DFT results

Calculations on Tl3TeBr [#12] (+3% biaxial strain in the (100) plane, other dimensions held) with DFT-PBEsol (remark: without LO-TO splitting) yield a maximum zone-center phonon frequency (no LO-TO splitting) of 98 cm-1.
With DFT-HSE06, we obtain for CsRbHCl [#160] a calculated bandgap of 4.2 eV.
With DFT-HSE06, we obtain for ZrTi2Ru [#99] (remark: without LO-TO splitting) a maximum zone-center phonon frequency (no LO-TO splitting) of 287 cm-1.
Calculations on Ti2CSi MAX phase with PET-OMAD-S (machine-learned potential) yield a V/N of 13 Å³ per atom.